Computed values

Q: What does PBEsol give for the band of the rock of CH3 bonded to O (mixed with the O-C stretch of CH3 bonded to O; 5 modes per cell) at the reacting site after the step O-H* + O-Hf(OMe)3* → (O)2Hf(OMe)2* + MeOH (earlier: Hf(OMe)4 monomer binds at O-H and loses OMe as MeOH) on OH-terminated amorphous SiO$_{2}$ (4.1 OH nm⁻²) (cell area 1.5 nm²) (remark: not checked against measurements; one small patch, and a learned potential made the glass; the product may have lower forms; rough, from few k-points)?
A: The in-plane IR intensity per cell (x + y) is 240 km/mol.

Q: What does PBEsol give for the band of the Ge-H stretch of GeH2 bonded to Ge (the lower in wavenumber of 2 such; one mode per cell) at the reacting site after the step Ge2H6(g) → Ge2H5* + H* (at the two atoms of one dimer (bare Si and bare Ge)) on clean Si(001)-2×1 (2.4 nm² cell) (remark: not checked against measurements; the product may have lower forms)?
A: The IR intensity per cell from the dynamic dipole normal to the surface is 5.2 km/mol.

Q: What does PBEsol give for the band of the rock of CH2 bonded to C and Si (mixed with the rock of CH3 bonded to C; one mode per cell) at the reacting site after the step N-H* + Si(nPr)Cl3 → N-Si(nPr)Cl2* + HCl on β-Si$_{3}$N$_{4}$(0001) covered with NH$_{2}$ (6.0 nm⁻²) and NH (6.0 nm⁻²) (cell area 1.5 nm²) (remark: not checked against measurements; the product may have lower forms)?
A: The IR intensity per cell from the dynamic dipole normal to the surface is 1.1 km/mol.

Q: What does PBEsol give for the band of the rock of SiH2 bonded to two O (mixed with the skeletal bend at SiH2 bonded to two O; one mode per cell) at the reacting site after the step O-H* + O-SiH3* → (O)2SiH2* + H2 (earlier: SiH3(NiPr2) binds at O-H and loses NiPr2 as HNiPr2) on OH-terminated amorphous InGaZnO$_{4}$ (6.9 OH nm⁻²) (cell area 1.2 nm²) (remark: not checked against measurements; one small patch, and a learned potential made the glass; the product may have lower forms)?
A: The IR intensity per cell from the dynamic dipole normal to the surface is 25 km/mol.